First-principles data

Task: estimate the r2SCAN result for PdCu in Pm-3m, cubic (tensile loading in the [111] direction, uniaxial stress state) (remark: past the first instability in r2SCAN).
Answer: transverse strain (perpendicular to the load and to [1-10], at 10% tensile strain) -2.5 %, transverse strain (perpendicular to the load and to [1-10], at 12.5% tensile strain) -3.1 %, transverse strain (perpendicular to the load and to [1-10], at 15% tensile strain) -3.6 %, transverse strain (perpendicular to the load and to [1-10], at 17.5% tensile strain) -4.2 %, transverse strain (perpendicular to the load and to [1-10], at 20% tensile strain) -4.8 % and transverse strain (perpendicular to the load and to [1-10], at 22.5% tensile strain) -5.4 %

Q: What does r2SCAN give for SrF2 in Fm-3m, cubic (C1 (fluorite) structure, fully relaxed tensile deformation in the [100] direction) (remark: past the first instability in r2SCAN)?
A: The transverse strain (perpendicular to the load and to [010], at 32.5% tensile strain) is -4.0 %, the transverse strain (perpendicular to the load and to [010], at 35% tensile strain) is -3.8 %, the transverse strain (perpendicular to the load and to [010], at 37.5% tensile strain) is -3.4 %, the transverse strain (perpendicular to the load and to [010], at 40% tensile strain) is -3.0 %, the transverse strain (perpendicular to the load and to [010], at 42.5% tensile strain) is -2.6 % and the transverse strain (perpendicular to the load and to [010], at 45% tensile strain) is -2.2 %.

Task: estimate the r2SCAN result for an ordered substitutional alloy with Sn occupying 1/8 of the Ga sites in GaAs in F-43m, cubic (electrically neutral F-43m cell of Ga7SnAs8, tensile test along [111], fully relaxed apart from the imposed strain).
Answer: transverse strain (perpendicular to the load and to [1-10], at 15% tensile strain) -2.3 %, transverse strain (perpendicular to the load and to [1-10], at 16.4% tensile strain) -2.4 %, transverse strain (perpendicular to the load and to [1-10], at 17.5% tensile strain) -2.4 %, transverse strain (perpendicular to the load and to [1-10], at 18.1% tensile strain) -2.4 %, transverse strain (perpendicular to the load and to [1-10], at 18.8% tensile strain) -2.4 % and transverse strain (perpendicular to the load and to [1-10], at 20% tensile strain) -2.4 %

Q: What does PBEsol give for Co in Fm-3m, cubic (tensile loading in the [111] direction, uniaxial stress state) (remark: past the first instability in PBEsol)?
A: The transverse strain (along [1-10], at 27.5% tensile strain) is -3.1 %, the transverse strain (along [1-10], at 30% tensile strain) is -3.3 % and the transverse strain (along [1-10], at 32.5% tensile strain) is -3.4 %.

Q: What does r2SCAN give for ZnO in P63mc (wurtzite structure, in compression along [0001], other stresses relaxed)?
A: The transverse strain (along [2-1-10], at 10% compressive strain) is 3.7 % and the transverse strain (along [2-1-10], at 12% compressive strain) is 4.5 %.

Q: What does r2SCAN give for Ru in Fm-3m (in tension along [210], other stresses relaxed) (remark: past the first instability in r2SCAN)?
A: The transverse strain (along [001], at 20% tensile strain) is -8.4 %.

Q: What does r2SCAN give for InN in P63mc, hexagonal (B4 structure, tensile axis ∥ [0001], uniaxial stress state)?
A: The transverse strain (perpendicular to the load and to [2-1-10], at 1% tensile strain) is -0.3 %, the transverse strain (perpendicular to the load and to [2-1-10], at 2.5% tensile strain) is -0.7 %, the transverse strain (perpendicular to the load and to [2-1-10], at 5% tensile strain) is -1.2 %, the transverse strain (perpendicular to the load and to [2-1-10], at 7.5% tensile strain) is -1.7 %, the transverse strain (perpendicular to the load and to [2-1-10], at 10% tensile strain) is -2.1 % and the transverse strain (perpendicular to the load and to [2-1-10], at 12.5% tensile strain) is -2.3 %.

Q: What does r2SCAN give for AlTi in P4/mmm, tetragonal (L1₀, uniaxial tension along [110], other stresses relaxed) (remark: past the first instability in r2SCAN)?
A: The transverse strain (along [001], at 16.2% tensile strain) is -9.6 % and the transverse strain (along [001], at 17.5% tensile strain) is -11.0 %.

Q: What does r2SCAN give for La2O3 in P-3m1 (A-type structure, in tension along [2-1-10], other stresses relaxed) (remark: past the first instability in r2SCAN)?
A: The transverse strain (perpendicular to the load and to [01-10], at 7.5% tensile strain) is -1.3 %, the transverse strain (perpendicular to the load and to [01-10], at 10% tensile strain) is -1.7 %, the transverse strain (perpendicular to the load and to [01-10], at 12.5% tensile strain) is -2.0 %, the transverse strain (perpendicular to the load and to [01-10], at 15% tensile strain) is -2.4 %, the transverse strain (perpendicular to the load and to [01-10], at 17.5% tensile strain) is -2.8 % and the transverse strain (perpendicular to the load and to [01-10], at 20% tensile strain) is -3.3 %.

Task: estimate the r2SCAN result for ZnTe in F-43m, cubic (tensile loading in the [111] direction, uniaxial stress state).
Answer: transverse strain (perpendicular to the load and to [1-10], at 1% tensile strain) -0.2 %, transverse strain (perpendicular to the load and to [1-10], at 2.5% tensile strain) -0.5 %, transverse strain (perpendicular to the load and to [1-10], at 5% tensile strain) -1.0 %, transverse strain (perpendicular to the load and to [1-10], at 7.5% tensile strain) -1.4 %, transverse strain (perpendicular to the load and to [1-10], at 10% tensile strain) -1.6 % and transverse strain (perpendicular to the load and to [1-10], at 12.5% tensile strain) -1.8 %

Task: estimate the r2SCAN result for an ordered alloy with Sc on 1 of 16 Mo sites in Mo in Im-3m (neutral Mo15Sc cell of symmetry Pm-3m, in tension along [100], other stresses relaxed).
Answer: transverse strain (perpendicular to the load and to [010], at 13.9% tensile strain) -3.6 %, transverse strain (perpendicular to the load and to [010], at 15% tensile strain) -4.0 %, transverse strain (perpendicular to the load and to [010], at 16.2% tensile strain) -4.4 % and transverse strain (perpendicular to the load and to [010], at 17.5% tensile strain) -4.8 %

Task: estimate the r2SCAN result for RuSi in Pm-3m, cubic (pulled along [111] under a steady isostatic pressure of 4 GPa, otherwise free to deform, stress and strain zeroed after pressurization).
Answer: transverse strain (along [1-10], at 1% tensile strain) -0.4 %, transverse strain (along [1-10], at 2.5% tensile strain) -0.8 %, transverse strain (along [1-10], at 5% tensile strain) -1.6 % and transverse strain (along [1-10], at 7.5% tensile strain) -2.2 %